Calculated properties

calcium cerium uranium oxide (CaCeUO6) (P3m1, No. 156), ion: O, by: vacancy
functional: the learned potential PET-OMat (on structures that it relaxed and DFT didn't)
activation energy for O vacancy hopping (machine-learned force field): 0.51 eV
activation energy for oxygen migration in all three dimensions by the vacancy mechanism, from a machine-learned interatomic potential: 2.28 eV